DFT results

When Ge2Sb2O (Cmc21) is calculated with vdW-DF3-opt2 (remark: doubtful: it relaxed to a cell whose proportions differ from the given one's by over 8%), the density of states within about 0.2 eV of the Fermi level is 0.195 states/eV per atom. We ran HSEsol+SOC on the sodium lead mercury chloride Na2PbHgCl6 (R3) and found that its theoretical band gap is 3.15 eV. We ran HSE06 hybrid DFT on Cd2HgZnTe4 (P3m1) (+2.25% shear strain between [0001] and [11-20]) and found that its mean distance to the nearest neighbour is 2.772 Å, its shortest distance from Cd to its first shell of neighbours is 2.816 Å and its longest distance from Cd to its first shell of neighbours is 2.845 Å. When SbTe2Se3 (Pm) is calculated with HSE06 hybrid DFT (remark: doubtful: it relaxed to a cell whose proportions differ from the given one's by over 8%), the formation energy is 0.01 eV/atom.